DFT results

[ωB97X-D3(BJ)] post-reactive complex in the gas-phase reaction of IrCl(CO)3 with CH3OH to give Ir(CH3O)(CO)3 and HCl, spin singlet: S − S(separated reactants) at 298 K and 1 bar = -148.4 J/(mol K), sum of Hirshfeld charges on the atoms of the first reactant = -0.11 e
[r2SCAN+rVV10] amorphous SiO2 with 4.1 OH/nm², tricarbonyl(1,3-cyclohexadiene)ruthenium adsorbed, 1.45 nm² of surface per supercell (remark: not checked against measurements; one patch of a glass that a learned potential made; the slab has a lower form): adsorption energy for molecular (undissociated) adsorption, negative if favourable = -0.96 eV
[DFT-PBEsol] RP-phase Ca2TiO4, film orientation: (001), biaxial strain: +2%, SG: P42/ncm (remark: not checked against measurements): lowest optical phonon frequency at q = 0 (28-atom cell, no non-analytic correction) = 50 cm⁻¹, highest long-wavelength optical phonon frequency (28-atom cell, no longitudinal-transverse splitting) = 784 cm⁻¹
[rev-vdW-DF2] amorphous Si3N4 with 4.3 F and 4.3 NH per nm², band of the N-H stretch of weakly hydrogen-bonded NH bonded to two Si (one mode per cell), computational cell 1.2 nm² in area (remark: one small patch, and a learned potential made the glass): average interatomic distance in the bonds that stretch = 1.022 angstrom
[rev-vdW-DF2] SiH2I_ad on the Si-terminated (112) facet of tetragonal MoSi2 in the presence of 16.9 preadsorbed silicon atoms per nm², slab area 1.24 × 10⁻¹⁴ cm² per cell (remark: the surface itself rearranges; the layer rearranges into a lower form than its reference; the layer has a lower arrangement that the search missed): shortest bond from adsorbate Si to surface Si = 2.34 angstrom, adsorbate Si–H bond length = 1.49 angstrom, adsorbate Si–I bond length = 2.50 angstrom
[PBEsol + defect scattering theory] TiSi2 (titanium disilicide) (space group Cmcm), Co at the Si position, Si site, Wyckoff 4c, nearest neighbor Si, d_NN = 2.51 Å (remark: not checked against measurements): orientationally averaged specific residual resistivity (dilute limit) = 75.8 μΩ cm per at.%
[PBEsol ΔSCF on r2SCAN+rVV10 geometries] bare Ru(0001), C atom (in C8H20N2Si; bonded to 3 H and C; one of 4 alike) of reacted SiH2(NEt2)2 (split into C8H20N2Si (on Ru) and 2 × H (on Ru)), coverage 0.63 per nm² (remark: its lab check passed, but had no case like this; other products may be lower; a charge-transfer final state, so the main line may lie higher): binding energy E_b of the carbon 1s level with respect to the Fermi energy after calibration to one experimental line = 284.88 eV
[HSE06 on r2SCAN geometries] amorphous InGaZnO4 (a-InGaZnO4), O atom (bonded to 1 In and 3 Zn; 2.42 Å from the defect) at an O vacancy (charge 0; the missing O was bonded to 2 In and 1 Zn; nearest metals In at 1.8 Å, In at 1.8 Å, Zn at 2.9 Å, Zn at 3.4 Å and Ga at 3.6 Å) (remark: such values missed their lab check; a learned potential made the glass; the sign means little, as η is near 1): oxygen-17 quadrupolar coupling C_Q = -2.63 MHz
[B3LYP-D4/C-PCM with 12 explicit outer waters] uncharged aqueous species [MoF6(H2O)], capped trigonal prismatic, singlet: mean distance from molybdenum to the coordinated fluorine atoms = 1.874 angstrom, mean Mo–O(aqua) distance = 2.122 angstrom, number of H-bonds donated to outer-shell waters = 2, number of solute–outer water hydrogen bonds with the solute as acceptor = 1
[DFT-r2SCAN] Y3Pd4 (space group R-3), r2SCAN structure: average Fermi velocity = 4.48 ×10⁵ m/s
[DFT-PBEsol] Ge (space group Fd-3m), ordered alloy with Si on 1 of 2 Ge sites, neutral GeSi cell of symmetry F-43m, in shear on (111) along [11-2], other stresses relaxed: τ_true at shear strain γ = 1.4% = 0.68 GPa, τ_true at shear strain γ = 3.5% = 1.63 GPa, τ_true at shear strain γ = 7% = 3.02 GPa, τ_true at shear strain γ = 10.5% = 4.09 GPa, τ_true at shear strain γ = 14% = 4.91 GPa, τ_true at shear strain γ = 17.5% = 5.47 GPa
[LAK on r2SCAN geometries] amorphous Ga-Zn oxide (Ga:Zn = 1:5), Zn atom (bonded to 4 O at 1.91 to 2.06 Å) (the lower in coupling of 2 such), defect-free, quenched sample 2 (remark: such values missed their lab check; a learned potential made the glass): C_Q (e²qQ/h) of ⁶⁷Zn = -25.4 MHz
[HSE06+D3(BJ)] non-bridging O bonded to one Si near the a-SiO2/1L MoS2 interface, a-SiO2 side of interface 1, d = 1.5 Å (remark: one site in one model): total spin moment in charge state -1 = 0.00 μB, shortest interatomic distance from the O atom to a bonded neighbour, H, charge state -1 = 1.381 angstrom, IAO partial charge on O (charge state -1) = -0.98 e
[HSE06-D3(BJ)//r2SCAN+rVV10] amorphous HfO2 with 6.7 OH per nm², reaction OH* + HexSH → C6H13S* + H2O (HexSH = hexanethiol), 1.19 nm² cell (remark: not checked against measurements; one patch of a glass that a learned potential made): reaction energy to the adsorbed products, relative to the separated reactants = -1.42 eV, ΔE_r for non-interacting reactants going to non-interacting products = -0.67 eV, reaction energy for desorption of the gaseous product = 0.75 eV
[harmonic transition-state theory on rev-vdW-DF2] Cl atom transfer from adsorbed SiCl2CH3 to the Si-terminated Mo3Si(110) surface, leaving SiClCH3* (remark: this method missed its lab check on barriers): lg(k_fwd/s⁻¹) at 200 °C = 10.2, lg(k_fwd/s⁻¹) at 300 °C = 10.6, lg(k_fwd/s⁻¹) at 400 °C = 10.9, log10 k_b (s⁻¹ per site, unit coverages) at 300 °C = 10.7
[ωB97M-V/SMD//B3LYP-D4] breaking of the Si-N bond by OH⁻(aq) in SiN_x modeled as the cluster Si(NH2)(OH)2-NHSiH3, extra explicit waters: 3, etchant: 1 M, mechanism: associative (remark: this method missed its lab check): E_elec(RC) rel. to isolated reactants = -78.8 kJ/mol, relative electronic energy of TS1 (Si–O bond forming, separated reactants = 0) = -23.2 kJ/mol, electronic energy change from the separated reactants to the first intermediate (adduct) = -71.0 kJ/mol, ΔE_elec of the H-transfer transition state TS2 vs. separated reactants = -45.7 kJ/mol, relative electronic energy of the second intermediate (adduct, separated reactants set to zero) = -78.4 kJ/mol, third-step (H transfer) transition-state electronic energy relative to the reactants at infinite separation = -68.7 kJ/mol
[LAK on r2SCAN geometries] amorphous InZnO_x (In/Zn = 5/1), O atom (bonded to 3 In and 1 Zn; 3.06 Å from the defect) at an O vacancy (charge +2; the missing O was bonded to 4 In; nearest metals In at 2.1 Å, In at 2.2 Å, In at 2.3 Å, In at 2.3 Å and In at 3.4 Å) (remark: such values missed their lab check; a learned potential made the glass; includes a lasting rearrangement of the glass; the sign means little, as η is near 1): oxygen-17 quadrupolar coupling C_Q = -2.50 MHz
[HSE06 ΔSCF on HSE06+D3(BJ) geometries] a-HfO2 on monolayer WS2, O atom (bonded to 1 H at 0.96 Å and 3 Hf at 2.17 to 2.61 Å; 1.4 Å into the amorphous HfO2 from the interface) in a stack (remark: atoms' shifts narrowly missed their lab check; one small model of the interface): O 1s chemical shift from the average binding energy in the bulk-like region of the amorphous HfO2 = 1.23 eV
[r2SCAN-D4//ωB97X-D3(BJ)] gas-phase dissociation C6H5Br → C6H4Br (SMILES Brc1[c]cccc1) + H, parent molecule: bromobenzene (remark: not checked against measurements): dissociation energy at 0 K = 4.62 eV
[PBEsol ΔSCF on r2SCAN+rVV10 geometries] bare CoSi2(111), ending in a Si-Co-Si trilayer, C atom (bonded to 2 O and C) of intact adsorbed EtCOOH, coverage 0.91 per nm² (remark: its lab check passed, but had no case like this; at best metastable, as a reacted form is lower): binding energy E_b of the carbon 1s level with respect to the Fermi energy after calibration to one experimental line = 287.56 eV
[DFT-r2SCAN] Cu (copper) (space group Fm-3m), substitutional In on the Cu site at the maximum of the generalized stacking fault energy (GSFE) curve for 1/6[11-2] slip on the (111) plane: Bader charge on In at the site closest to the fault plane = 0.41 e, nearest-neighbor distance of In on the site nearest the fault plane = 2.571 angstrom, Bader charge on In in the bulk-like region far from the fault = 0.42 e, nearest-neighbor distance of In far from the fault = 2.602 angstrom, ΔV_rel at a site remote from the fault plane = 9.8 Å3
[r2SCAN+rVV10] free-standing 2H-WSe2 monolayer with an adsorbed P atom: most stable charge state for E_F at midgap = 0.00 e
[ωB97M-V/SMD//B3LYP-D4] the aqueous cleavage of the Si-H bond of Si(OSiH3)(SiH3)(OH)-H (a cluster model of silicon with oxygen) by F⁻, 3 further explicit waters, etchant at 1 mol/L, associative path (remark: this method missed its lab check): G(reactant complex) − G(separated reactants) at 25 °C = 25.1 kJ/mol, ΔG_TS1 relative to the sum of the isolated reactants (Si–F bond making, T = 25 °C) = 34.8 kJ/mol, Gibbs free energy of the intermediate (adduct) relative to the separated reactants at 25 °C = 21.8 kJ/mol, ΔG‡ of TS2 measured from the separated reactants at 25 °C (Si–H scission and 2 H transfers) = 67.0 kJ/mol, Gibbs energy ΔG of the post-reactive complex relative to the reactants at infinite separation (25 °C) = -71.3 kJ/mol
[r2SCAN ΔSCF] elemental silicon-I, substitutional Be, charge -2, atom: Si with 1 Be at 2.21 Å and 3 Si at 2.36 Å, 2.2 Å from the defect (remark: such values missed their lab check; one k-point can split like atoms by about 0.3 eV; the frozen core may make Si's shifts 10 to 20% too large): Si 2p BE shift vs. pristine crystal = -1.24 eV, initial-state term of ΔE_B(Si 2p) (defective minus perfect crystal) = -1.24 eV, final-state relaxation contribution to the Si 2p BE shift from the perfect-lattice value = 0.00 eV
[PBEsol on r2SCAN geometries] HfN (hafnium mononitride) (space group Fm-3m), Co interstitial (remark: not checked against measurements; it pushes an atom of N off its site): impurity formation energy of Co with μ_Co = E_bulk(Co) = 6.54 eV
[rev-vdW-DF2] SiH3N(C(CH3)(NCH(CH3)2))(CH(CH3)2) adsorbed on the Co(0001) surface (remark: this method missed its lab check; some starts fell apart, so it may be short-lived): binding energy to the surface (negative if bound) = -0.52 eV, reaction energy of formation from gaseous CH4, NH3, SiH4 and H2 = 5.95 eV
[PBE0-D3(BJ)//ωB97X-D3(BJ)] dissociative electron attachment to gas-phase ClNO yielding Cl⁻ and NO (remark: not checked against measurements): thermodynamic threshold (T = 0 K) = -1.85 eV
[ωB97M-V//ωB97X-D3(BJ)] the gas-phase dissociation Si(iPr)Cl2⁻ → Si(iPr)Cl + Cl⁻ (remark: not checked against measurements): 0 K dissociation energy = 2.07 eV
[HSE06 on r2SCAN geometries] amorphous In2O3 (a-In2O3), In atom (bonded to 6 O at 2.12 to 2.40 Å), defect-free, melt-quenched sample 1 (remark: such values missed their lab check, which had only other elements; a learned potential made the glass): ¹¹⁵In nuclear quadrupole coupling constant (C_Q) = -191 MHz
[r2SCAN+rVV10] BPSG with an atomic ratio B:P:Si = 3:2:14 (modeled as Si28B6P4O75), reaction B-O + HF → B-F + H-O of one molecule with one B-O bond, at one 1.36 Å bond picked for a low transition state, with the attacked B bonded to 3 O, and the leaving O to 1 B and 1 Si at an angle of 139° to the bond, at the transition state (remark: the glass is a bond-switching model; the attacked bond doesn't fully break): imaginary frequency (rest of the glass fixed) = 939 cm⁻¹, distance between the attacked B and the leaving O = 1.51 angstrom, distance between the attacked B and the F of the molecule = 1.72 angstrom, distance between the attacking molecule's fluorine and the transferring hydrogen = 1.20 angstrom, r(leaving O···transferred H) = 1.19 angstrom
[rev-vdW-DF2] NO adsorbed on Si-terminated ZrSi2(021) (axes c < a < b) (remark: this method missed its lab check; the surface itself rearranges): binding energy to the surface (negative if bound) = -2.88 eV, E_form (ref. NH3(g), H2O(g), H2(g)) = 1.33 eV
[r2SCAN with semicore states] amorphous phase of In-Ga-Zn-O with 1:1:4 cation stoichiometry, O atom (bonded to 2 In and 2 Zn at 2.02 to 2.30 Å), defect-free, melt-quenched sample 2 (remark: such values missed their lab check; a learned potential made the glass; the sign means little, as η is near 1): oxygen-17 quadrupolar coupling C_Q = 3.18 MHz